Computed values

rev-vdW-DF2 gives the transfer of one bromine atom from ScBr3* to the surface, leaving ScBr2*, on Al/Sc-terminated Al3Sc(111) with Sc preadsorbed at an areal density of 10.3 nm⁻² (supercell area of 1.16 nm²) a Sc-Br distance in the transition state (breaking bond) of 3.24 Å, a magnitude of the transition state's imaginary frequency (rigid slab) of 54 cm-1, a net Bader charge on the adsorbate in the transition state of -1.53 e and a zero-point correction to the forward barrier of -0.01 eV.